First-principles data

At the ωB97X-D3(BJ) level, the transition state of the gas-phase protolysis Ni(CH2CHCH2)Cp + HBr → NiCpBr + CH3CHCH2 (singlet path) shows a d(H–C) of the forming bond of 1.31 angstrom and a Mayer bond order of the forming H-C bond of 0.49.
At the ωB97X-D3(BJ) level, the saddle point for the gas-phase Al(CH3)2I + HI → Al(CH3)I2 + CH4 protonolysis reaction (singlet path) shows a d(H–C) of the forming bond of 1.70 angstrom and a Mayer bond order of the forming H-C bond of 0.17.